{"compound": "Pb12Ta9O20F29", "space_group": "I4/m, No. 87", "method": "r2SCAN", "E(VB) − E(VB−1) [eV]": 0.01}
{"compound": "Y2MgF8", "space_group": "C2/m", "method": "r2SCAN", "E(VB) − E(VB−1) [eV]": 0.11}
{"compound": "SrZn3Ti4O12", "space_group": "Im-3", "method": "r2SCAN", "E(VB) − E(VB−1) [eV]": 0.00}
{"compound": "Cs3KAu4", "space_group": "Pmmm, No. 47", "method": "r2SCAN", "E(VB) − E(VB−1) [eV]": 0.94}
{"compound": "La3Ag3Bi4", "space_group": "I-43d", "method": "r2SCAN+rVV10", "E(VB) − E(VB−1) [eV]": 0.00}
{"compound": "C26H34N2O4", "space_group": "P1, No. 1", "method": "r2SCAN+rVV10", "E(VB) − E(VB−1) [eV]": 0.01}
{"compound": "C26H30N8O6S2", "space_group": "P-1, No. 2", "method": "r2SCAN+rVV10", "E(VB) − E(VB−1) [eV]": 0.01}
{"compound": "KTlPb2Br6", "space_group": "R3, No. 146", "method": "r2SCAN+rVV10", "E(VB) − E(VB−1) [eV]": 0.52}
{"compound": "LiTiCoSi", "space_group": "F-43m", "method": "r2SCAN", "E(VB) − E(VB−1) [eV]": 0.00}
{"compound": "barium zirconate", "space_group": "R-3c, No. 167", "method": "r2SCAN", "E(VB) − E(VB−1) [eV]": 0.00}
{"compound": "K2La2SnS6", "space_group": "C2/m, No. 12", "method": "r2SCAN+rVV10", "E(VB) − E(VB−1) [eV]": 0.01}
{"compound": "Sc2GeI2", "space_group": "R-3m, No. 166", "method": "r2SCAN+rVV10", "E(VB) − E(VB−1) [eV]": 0.00}
{"compound": "Ba3SbP", "space_group": "P2_1/c, No. 14", "method": "r2SCAN+rVV10", "E(VB) − E(VB−1) [eV]": 0.00}
{"compound": "K2NaInH6", "space_group": "Fm-3m, No. 225", "method": "r2SCAN", "E(VB) − E(VB−1) [eV]": 1.46}
{"compound": "K3Ag3Sb2", "space_group": "R-3m, No. 166", "method": "r2SCAN+rVV10", "E(VB) − E(VB−1) [eV]": 0.00}
{"compound": "Hg11Ga4As4Br16", "space_group": "C2/m, No. 12", "method": "r2SCAN+rVV10", "E(VB) − E(VB−1) [eV]": 0.43}
{"compound": "Cs2BaCd2S4", "space_group": "C2/m, No. 12", "method": "r2SCAN+rVV10", "E(VB) − E(VB−1) [eV]": 0.00}
{"compound": "C13H15N3O2", "space_group": "P2_1/m, No. 11", "method": "r2SCAN+rVV10", "E(VB) − E(VB−1) [eV]": 0.00}
{"compound": "Rb4Au6S5", "space_group": "P-62c", "method": "r2SCAN+rVV10", "E(VB) − E(VB−1) [eV]": 0.00}
{"compound": "In4IBr3", "space_group": "Cmmm, No. 65", "method": "r2SCAN+rVV10", "E(VB) − E(VB−1) [eV]": 0.08}
{"compound": "C10H7NS", "space_group": "P-1, No. 2", "method": "r2SCAN+rVV10", "E(VB) − E(VB−1) [eV]": 0.06}
{"compound": "C12H14ClN5O4", "space_group": "P-1, No. 2", "method": "r2SCAN+rVV10", "E(VB) − E(VB−1) [eV]": 0.16}
{"compound": "C7H8N2O2", "space_group": "Cc", "method": "r2SCAN+rVV10", "E(VB) − E(VB−1) [eV]": 0.00}
{"compound": "RbNbWO6", "space_group": "Imma, No. 74", "method": "r2SCAN", "E(VB) − E(VB−1) [eV]": 0.00}
{"compound": "Sc(SO4)(OH)", "space_group": "C2/c", "method": "r2SCAN", "E(VB) − E(VB−1) [eV]": 0.00}
{"compound": "Ca3TeS2", "space_group": "Immm", "method": "r2SCAN+rVV10", "E(VB) − E(VB−1) [eV]": 0.38}
{"compound": "titanium(IV) nitrate", "space_group": "P2_1/c, No. 14", "method": "r2SCAN+rVV10", "E(VB) − E(VB−1) [eV]": 0.00}
{"compound": "C12H14N2O2S2", "space_group": "P-1, No. 2", "method": "r2SCAN+rVV10", "E(VB) − E(VB−1) [eV]": 0.00}
{"compound": "CsHBrCl", "space_group": "Ima2, No. 46", "method": "r2SCAN+rVV10", "E(VB) − E(VB−1) [eV]": 0.09}
{"compound": "C10H14O5", "space_group": "P-1, No. 2", "method": "r2SCAN+rVV10", "E(VB) − E(VB−1) [eV]": 0.49}
{"compound": "Cs2RbGe2Br7", "space_group": "C2/m, No. 12", "method": "r2SCAN+rVV10", "E(VB) − E(VB−1) [eV]": 0.38}
{"compound": "potassium dititanate", "space_group": "C2/m, No. 12", "method": "r2SCAN", "E(VB) − E(VB−1) [eV]": 0.15}